Computed values

* interstitial N at the 52.2° Σ75 asymmetric GB in bcc Mo with (3 $\bar{4}$ 0)/(2 $\bar{1}$1 10) planes, site ranked 2 of 147 by stability with a machine-learned interatomic potential (1 = most stable), 0.67 solute atoms/nm²: DFT (r2SCAN) minimum N-Mo distance 2.08 Å, Bader charge on the nitrogen solute -1.55 e, atomic volume of the N solute (Voronoi) 9.9 Å³